Calculated properties

We ran HSE06 on monoclinic In4ScY3O12 (Pm) and found that its ⟨d⟩ from the In site to its 6 NNs is 2.165 angstrom.

When CuSiO3 (R-3) is calculated with PBEsol, the density ρ is 5.218 g/cm³, the mean NN distance is 1.816 angstrom, the a is 4.733 angstrom, the c lattice constant is 13.74 angstrom and the ⟨d⟩ from the Cu site to its 3 NNs is 2.000 angstrom.

We ran r2SCAN on cubic CdAg7 (Fm-3m) (lattice fixed to that of Ag7In) (remark: doubtful) and found that its Voigt–Reuss–Hill shear modulus is 17.19 GPa, its E_Hill is 48.58 GPa, its C11 is 103.7 GPa, its C44 is 28.93 GPa, its ν_VRH is 0.413 and its aggregate compressional wave velocity VP is 3.389 km s⁻¹.

When monoclinic BiKSTe (P2_1/m) is calculated with PET-OMAD-S+D3(BJ) (machine-learned potential), the energy measured from that of the R3m ordering with an unlike-pair fraction of 33% is 3.542 meV atom⁻¹.

We ran r2SCAN on tetragonal CuAg3S2 (I4_1/a) (-0.8% (001) biaxial strain) and found that its a is 9.129 angstrom, its c lattice constant is 10.98 angstrom, its density ρ is 6.549 g/cm³, its mean NN distance is 2.335 angstrom, its minimum first-shell distance around Ag is 2.440 angstrom and its longest Ag bond length in the first coordination shell is 2.826 angstrom. Measurements on unstrained CuAg3S2 (jalpaite, I41/amd) find a density of 6.82 g/cm³ (measured density).

When orthorhombic AlGaIn2N4 (Amm2) (+1% [100] uniaxial strain) is calculated with revTPSS, the atomic volume is 13.3 Å3/atom.

When tetragonal Mg2SnCd2Se5 (I4mm) is calculated with r2SCAN-L, the computed energy band gap is 0.00 eV.

When orthorhombic HgSr2PAs (Cmc2_1) is calculated with r2SCAN, the Voigt–Reuss–Hill shear modulus is 27.67 GPa, the E_Hill is 69.21 GPa, the ν_VRH is 0.251, the aggregate compressional wave velocity VP is 3.818 km s⁻¹ and the vt (polycrystal) is 2.202 km s⁻¹.

When trigonal BiInAu3 (P3m1) (+2% (0001) biaxial strain) is calculated with r2SCAN, the a is 4.746 angstrom, the c lattice constant is 6.033 angstrom, the density ρ is 12.91 g/cm³, the mean NN distance is 2.828 angstrom, the minimum first-shell distance around Au is 2.795 angstrom and the longest Au bond length in the first coordination shell is 3.667 angstrom.

When tetragonal PbIr2B2 (I4/mmm) is calculated with LDA, the atomic volume is 13.6 Å3/atom.

We ran r2SCAN on tetragonal CdPb4S4Te (I4/m) (+0.5% [100] uniaxial strain) and found that its computed minimum vertical band gap is 1.260 eV.

We ran r2SCAN-L on trigonal ytterbium oxysulfide (P-3m1) (P = 3 GPa) and found that its atomic volume is 15.0 Å3/atom.

We ran BEEF-vdW on trigonal H2Mg2O3 (P-3m1) and found that its C33 is 38.42 GPa, its C44 is 11.64 GPa and its ν_VRH is 0.227.

When Fe2CrCSn (P4/mmm) is calculated with HSE06, the magnetic moment per atom is 1.88 μB/atom.

We ran N12 on monoclinic InHg2CuS4 (Cm) (-1.2% (100) biaxial strain) and found that its atomic volume is 22.8 Å3/atom.

When hexagonal Ni2Ru3Y (P6/mmm) is calculated with PET-OMat-S (machine-learned potential) (remark: without LO-TO splitting), the highest phonon wavenumber at q = 0 (without LO–TO splitting) is 289 cm⁻¹.